Computed values

r²SCAN gives the recoil ejection of Mo from the surface of pristine Mo(110) after an uptake of 1.2 F atoms nm⁻² (Mo kicked along the outward surface normal, bonded to the surface by 10 Mo-Mo and 1 Mo-F bonds, 1.48 Å beneath the topmost atom, 0.84 nm² supercell, T = 0 K) a mean length of the Mo-Mo bonds anchoring it to the surface, before the kick of 2.87 Å, an interatomic distance in the Mo–F bond to the surface before momentum transfer of 2.32 Å, a q_Bader of the kicked Mo (before the kick) of 0.12 e, an average QTAIM charge of the F atoms directly bonded to it before the impulse of -0.72 e and an average QTAIM charge of the Mo atoms directly bonded to it before the impulse of 0.03 e.